B3PW91 run on TiSnPtS6 [No. 163] finished: calculated smallest direct gap = 2.078 eV
ωB97X run on Sr2Ca2Bi2Se [No. 139] finished: calculated smallest direct gap = 4.284 eV, median energy of the optical transitions = 6.869 eV
DFT (PBEsol) run on Ba3MoO6 [No. 12], strained +6.75% in shear between [100] and [010] finished: calculated smallest direct gap = 2.333 eV
HSE06 hybrid DFT run on SrPb2SnTe3S [No. 6], ε_[100] = +2%, uniaxial finished: calculated smallest direct gap = 1.300 eV, hole mass (harmonic mean over directions) = 0.158 m_e, energy relative to the unstrained cell = 1.323 meV/atom, uniaxial stress, positive in tension = 0.630 GPa